Within r2SCAN, a (11-20) slab of SrCa2N2 (P-3m1, #164) (5.9 Å thick) is found to have an electron affinity of 2.16 eV. A (11-20) slab of Y2CF2 (P-3m1, #164) (7.3 Å thick) was studied in HSE03+SOC, where its electron affinity equals 1.61 eV. In experiments on GaP (cubic, F-43m), the electron affinity is 4 eV. Within HSE12s, a (001) slab of GaP (P4_2/mnm, #136) (7.7 Å thick) is found to have an electron affinity of 3.81 eV. A sheet of PtSn2Nb2S10 (Cm) (2 layers) was studied in LDA, where its electron affinity equals 5.97 eV. A (110) slab of BaScCuTe3 (P2_1/m, #11) (7.6 Å thick) was studied in r2SCAN, where its electron affinity equals 2.99 eV. A (010) slab of Sr2HfTe4 (Pbam, #55) (6.6 Å thick) was studied in r2SCAN, where its electron affinity equals 3.67 eV. A (100) slab of ordered Cd0.2Zn0.8S (Imm2, #44) (7.7 Å thick) was studied in HSE06, where its electron affinity equals 3.41 eV. Within PBEsol, the (110) surface of In2Ti2O7 (C2/m) (10.4 Å film) is found to have an electron affinity of 4.25 eV.